[SCAN+rVV10] BaMg3 (space group P63/mmc), (0001) surface, 10.7 Å film: mean density of states in a window of roughly ±0.2 eV centred on E_F = 0.901 states/eV per atom
[rVV10] NbS₆SnW (space group Cm), two-dimensional crystal, 1 layer: mean density of states in a window of roughly ±0.2 eV centred on E_F = 0.414 states/eV per atom
[vdW-DF-cx] Ga₂Mg₆Mn (101̄0) (space group P6̄2m), 6.9 Å film (remark: not the ground state): mean density of states in a window of roughly ±0.2 eV centred on E_F = 0.714 states/eV per atom, spin polarization near the Fermi level = -37.47 %, max. atomic spin moment m_s = 3.579 μ_B
[rev-vdW-DF2] SrCu4Sn2 (space group I4/mcm), (101) surface, 11.2 Å film: mean density of states in a window of roughly ±0.2 eV centred on E_F = 0.391 states/eV per atom